Computed values

With PBEsol, we obtain for YZn2Al in #38 a D(E) averaged from about 0.2 eV below to about 0.2 eV above EF of 0.347 states/eV per atom, a Voigt–Reuss–Hill shear modulus of 55.66 GPa, an E_VRH of 136.5 GPa, a VRH Poisson's ratio of 0.226, a speed of sound (longitudinal, polycrystalline) of 5.261 km s⁻¹ and a S-wave velocity of the polycrystalline material of 3.131 km s⁻¹.